First-principles data

Formula; Symmetry; System; Method; Remark; Result
hcp Ru (101̄3)[12̄10] symmetric tilt grain boundary containing P; -; one solute atom per 0.67 nm²; RPBE; the same calculation in r2SCAN missed its lab check; segregation energy from a substitutional site in bulk Ru (negative if bound) (most stable site) -1.03 eV
amorphous In-Zn-O with In:Zn = 1:1; -; "O atom (bonded to 3 In and 1 Zn; 3.65 Å from the defect) at interstitial H (charge -1; as a hydroxyl; nearest metals Zn at 2.2 Å, Zn at 2.4 Å, In at 2.6 Å, In at 2.6 Å and In at 2.7 Å)"; DFT (r2SCAN); "not checked against measurements; a learned potential made the glass; metals trap two of the electrons, and in HSE06 such forms are almost never as stable as charge +1; includes a lasting rearrangement of the glass; without the cell's charged background, about 0.2 eV higher per unit of positive charge; with the core hole its sign may differ"; "initial-state O 1s binding-energy shift (relative to its element's mean in the defect-free film) -0.09 eV; initial-state O 1s binding-energy shift (relative to the same atom without the defect) -0.02 eV"
2H-WS₂; -; Ce_W, in the growth that favours it most, with chemical potentials relative to the elements of -6.04 eV for Ce and -2.54 eV for W; r2SCAN+rVV10 with HSE06 band edges; not checked against measurements; "formation energy with Fermi level at valence band top (charge -1) 4.67 eV; formation energy with Fermi level at valence band top (charge -2) 5.48 eV; formation energy with Fermi level in mid gap 3.88 eV"
the reaction H2* → 2 H* on Ir(111) precovered with 2.5 (EtCp) per nm²; -; 1.61 nm² cell; optB88-vdW//rev-vdW-DF2; "not checked against measurements; it may split as it lands"; reaction energy (each species adsorbed separately) -0.67 eV
hexagonal La₂O₃; No. 164; Al_La, charge -1, spin 1/2, about Cs symmetry, nucleus: La with 7 O at 2.34 to 2.77 Å, 4.09 Å from the atom with the most spin, mean of 2 alike; DD-PBE0 on HSE06 geometries; "hardly checked against measurements for such a metal; the cell is far too small for this state; the orbital term is left out, and may be large; the isotropic part lacks core polarization"; "isotropic ¹³⁹La hyperfine coupling a 13.1 MHz; axial ¹³⁹La hyperfine coupling b (A∥ = a + 2b) -0.23 MHz"
HfO₂/Si(001) interface with a nearby oxygen vacancy; -; 1.1 Å into the amorphous HfO2 from interface 1, the upper (001) face of Si against HfO2, total charge +1, reaction: H in the O vacancy → the vacancy + H on a nearby anion; HSE06 + transition-state theory with a kT/h prefactor; "one path at one site in one model; not checked against measurements"; "log10 of the zero-point-corrected forward rate per second (at 125 °C) -5.4; log10 of the zero-point-corrected forward rate per second (at 400 °C) 2.3"
gas-phase reaction BMe2(OH) → BMe2 + OH; -; -; ωB97M(2)//PBE0-D3(BJ); not checked against measurements; bond dissociation enthalpy at 298 K 627.2 kJ/mol
the reaction TiF4* + SiI3* → TiF3* + SiFI3* on Si-terminated C54-TiSi2(111); -; -; harmonic transition-state theory on r2SCAN+rVV10//rev-vdW-DF2; "the same calculation in rev-vdW-DF2 missed its lab check on barriers; DFT didn't follow the whole path; further bonds break past the saddle"; "log10 of the forward rate constant in s⁻¹ (200 °C, per site at unit coverages) 3.0; log10 of the forward rate constant in s⁻¹ (300 °C, per site at unit coverages) 4.5; log10 of the forward rate constant in s⁻¹ (400 °C, per site at unit coverages) 5.5; log10 of the backward rate constant in s⁻¹ (300 °C, per site at unit coverages) 8.8"
polar-oriented Al₀.₂₅Ga₀.₇₅N with Si₃N₄ overlayers; -; "N atom (bonded to 3 Ga at 1.86 to 1.88 Å; 4.0 Å from the defect's centre; 0.8 Å into the Al0.25Ga0.75N from the interface at the N face (000-1) of Al0.25Ga0.75N) at a Si dangling bond (backed by three N) (charge -1; 1.0 Å into the amorphous Si3N4 from the interface at the N face (000-1) of Al0.25Ga0.75N) in a stack"; hybrid DFT (HSE06); one small model of the interface; intrinsic-atomic-orbital (IAO) charge of N (ground state) -0.92 e
rutile (TiO₂); -; Cu_Ti, charge +2, spin 5/2, about C1 symmetry, nucleus: Cu with 6 O at 1.95 to 1.97 Å, part of the defect and with the most spin; DD-PBE0 on HSE06 geometries; a lower, rearranged state exists; net spin on the atom (in its Voronoi cell) 1.036 electrons
stack of SiO2 on Si(001) under 1.5% biaxial compression; -; interface 1; DFT (r2SCAN); "one small model of the interface; the same calculation in HSE06 missed its lab check"; "valence band offset (VBM of Si less that of amorphous SiO2) 2.97 eV; conduction band offset (CBM of amorphous SiO2 less that of Si) 2.82 eV"
gaseous MoOBr4⁺; -; doublet, rearranged, cation of: tetrabromooxomolybdenum; ωB97X-D3(BJ); -; "lowest Hirshfeld spin population on one Br atom 0.00; highest Hirshfeld spin population on one Br atom 0.49"
surface reaction Ti(CH₃)Cl₃_ads → TiCl₃_ads + CH₃_ads at the N/Ti-terminated (100) surface of TiN; -; -; rev-vdW-DF2; this method missed its lab check; "activation barrier from the adsorbed reactant 1.51 eV; energy of the transition state relative to the gas-phase reactant -1.93 eV"
MoSi₂; No. 139; C11b structure, under a constant hydrostatic pressure of 4 GPa, in tension along [001], other stresses relaxed, stress and strain counted from the hydrostatic state; DFT (r2SCAN); past the first instability in r2SCAN; "lowest phonon frequency (over a small supercell's wavevectors without the translations, negative if imaginary, at 12.5% tensile strain) -3.20 THz; lowest phonon frequency (over a small supercell's wavevectors without the translations, negative if imaginary, at 15% tensile strain) -4.36 THz"
atomic H on O-precovered Rh(111) (11.9 O/nm²); -; 1.01 nm² cell; rev-vdW-DF2; -; "net Bader charge on the adsorbate -0.08 e; work function change on adsorption -0.09 eV; highest harmonic wavenumber of the adsorbate 1211 cm-1"
reaction Ta(N(CH3)2)5(g) + 2 SiCl4(g) + 3/2 H2(g) → TaSi2(s) + 5 HCN(g) + 5 CH4(g) + 8 HCl(g); -; -; rev-vdW-DF2; this method missed its lab check, putting depositions too far uphill; "electronic reaction energy 12.06 eV; reaction free energy with each gas at 1 bar (200 °C) 1.13 eV; reaction free energy with each gas at 1 bar (300 °C) -0.87 eV; reaction free energy with each gas at 1 bar (400 °C) -2.88 eV"